Calculated properties

CuGeO3 (space group R-3) / r2SCAN and HSE06 / strongest infrared line 735 cm-1 / strongest infrared line's intensity 464 km/mol / total infrared intensity 2542 km/mol / highest polar longitudinal frequency 881 cm-1
YMg₂Cr₃S₈ (space group #166) / r2SCAN and HSE06 / strongest infrared line 366 cm-1 / strongest infrared line's intensity 1308 km/mol / total infrared intensity 5540 km/mol / highest polar longitudinal frequency 405 cm-1
CoGaV₃Se₈ (space group #160) / r2SCAN and PBEsol+U / strongest infrared line 253 cm-1 / strongest infrared line's intensity 380 km/mol / total infrared intensity 972 km/mol / highest polar longitudinal frequency 338 cm-1
Ba4CaCu2O6(CO3) (space group Amm2) / DFT (r2SCAN) (remark: Its Cu is formally divalent, but has no moment here. Opposed spins weren't tried, and may lie lower and have a far wider gap, so this state and its values may be false) / strongest infrared line 1434 cm-1 / strongest infrared line's intensity 1962 km/mol / total infrared intensity 10563 km/mol / highest polar longitudinal frequency 1469 cm-1